{"formula": "the reaction Mo(NH3)(OH)* → Mo(NH3)* + OH* on Mo/N-terminated β-Mo2N(001)", "xc": "r²SCAN+rVV10//rev-vdW-DF2", "remark": "this method puts whole depositions too far uphill", "reaction energy with each species adsorbed separately [eV]": 0.53}